DFT results

PBEsol+DMFT run on VAu6Ag (space group P4/mmm), neutral Au vacancy (next to 4 Ag and 8 Au), 32-atom cell finished: largest lasting moment of a d shell in the paramagnet = 3.249 μB, largest instantaneous moment of a d shell = 3.423 μB
PBEsol+DMFT run on LaPtPdGa2 (space group P4/nmm) finished: largest lasting moment of a d shell in the paramagnet = 0.015 μB, largest instantaneous moment of a d shell = 0.719 μB, mass enhancement of the quasiparticles = 1.004
PBEsol+DMFT run on VTiO4 (space group No. 20) finished: largest lasting moment of a d shell in the paramagnet = 0.973 μB, largest instantaneous moment of a d shell = 1.550 μB, mass enhancement of the quasiparticles = 5.008
PBEsol+DMFT run on Ni4Y2GeAs3 (space group No. 115), cobalt dopant on an arsenic site (5-fold site), 16.7% Co finished: largest lasting moment of a d shell in the paramagnet = 1.247 μB, largest instantaneous moment of a d shell = 1.710 μB
PBEsol+DMFT run on FeCo4Pd3 (space group Pm) finished: largest lasting moment of a d shell in the paramagnet = 2.725 μB, largest instantaneous moment of a d shell = 2.891 μB
PBEsol+DMFT run on (001) GaPdSc surface (space group No. 62), 3.7 Å film finished: largest lasting moment of a d shell in the paramagnet = 0.009 μB, largest instantaneous moment of a d shell = 0.698 μB, mass enhancement of the quasiparticles = 1.004
PBEsol+DMFT run on (110) Au3TiMg2 surface (space group No. 123), 4.5 Å film finished: largest lasting moment of a d shell in the paramagnet = 1.030 μB, largest instantaneous moment of a d shell = 1.898 μB, mass enhancement of the quasiparticles = 1.719
PBEsol+DMFT run on KRuTeO6 (space group P312) (remark: not the ground state) finished: largest lasting moment of a d shell in the paramagnet = 2.366 μB, largest instantaneous moment of a d shell = 2.685 μB
PBEsol+DMFT run on Co8MoTaTi2 (space group No. 25), scandium dopant on a titanium site (next to 12 Co, 2 Ta and 2 Ti), 1 in 4 finished: largest lasting moment of a d shell in the paramagnet = 0.273 μB, largest instantaneous moment of a d shell = 1.797 μB
PBEsol+DMFT run on zircon lutetium orthovanadate finished: largest lasting moment of a d shell in the paramagnet = 0.020 μB, largest instantaneous moment of a d shell = 1.477 μB
PBEsol+DMFT run on GaRu2 (space group No. 11) finished: largest lasting moment of a d shell in the paramagnet = 0.133 μB, largest instantaneous moment of a d shell = 1.583 μB, mass enhancement of the quasiparticles = 1.200
PBEsol+DMFT run on NbTaGe2Sb2 (space group P4mm) finished: largest lasting moment of a d shell in the paramagnet = 0.068 μB, largest instantaneous moment of a d shell = 1.722 μB, mass enhancement of the quasiparticles = 1.033
PBEsol+DMFT run on FeNi6 (space group R-3) finished: largest lasting moment of a d shell in the paramagnet = 2.538 μB, largest instantaneous moment of a d shell = 2.764 μB
PBEsol+DMFT run on L12 NbRu3 (space group Pm-3m) finished: largest lasting moment of a d shell in the paramagnet = 0.156 μB, largest instantaneous moment of a d shell = 1.703 μB
PBEsol+DMFT run on modified-fluorite ruthenium dioxide finished: largest lasting moment of a d shell in the paramagnet = 0.521 μB, largest instantaneous moment of a d shell = 1.677 μB
PBEsol+DMFT run on Zn2NiIr2FeTa2 (space group No. 115), neutral vacancy on the nickel sublattice, 32-atom cell finished: largest lasting moment of a d shell in the paramagnet = 0.503 μB, largest instantaneous moment of a d shell = 1.803 μB
PBEsol+DMFT run on TaMnGa2 (space group P4/mmm), neutral Ga-on-Ta antisite, 32-atom cell finished: largest lasting moment of a d shell in the paramagnet = 3.075 μB, largest instantaneous moment of a d shell = 3.327 μB
PBEsol+DMFT run on GaFeRuHf (space group No. 216) finished: largest lasting moment of a d shell in the paramagnet = 0.823 μB, largest instantaneous moment of a d shell = 1.866 μB
PBEsol+DMFT run on zinc-blende gallium phosphide (space group No. 216), chromium dopant on a gallium site, 1 in 27 finished: largest lasting moment of a d shell in the paramagnet = 3.276 μB, largest instantaneous moment of a d shell = 3.524 μB
PBEsol+DMFT run on Fe3La2 (space group No. 164), manganese dopant on an iron site (6-fold site), 1 in 18 finished: largest lasting moment of a d shell in the paramagnet = 2.913 μB, largest instantaneous moment of a d shell = 3.267 μB
PBEsol+DMFT run on IrRuLaB2 (space group No. 119), manganese dopant on a ruthenium site, 20% Mn finished: largest lasting moment of a d shell in the paramagnet = 0.667 μB, largest instantaneous moment of a d shell = 1.971 μB
PBEsol+DMFT run on PdTa2S6 (space group No. 12) finished: largest lasting moment of a d shell in the paramagnet = 0.005 μB, largest instantaneous moment of a d shell = 0.850 μB
PBEsol+DMFT run on AlFeCrW (space group No. 216) finished: largest lasting moment of a d shell in the paramagnet = 0.595 μB, largest instantaneous moment of a d shell = 1.926 μB
PBEsol+DMFT run on CrRbS2O8 (space group No. 147) finished: largest lasting moment of a d shell in the paramagnet = 2.944 μB, largest instantaneous moment of a d shell = 3.076 μB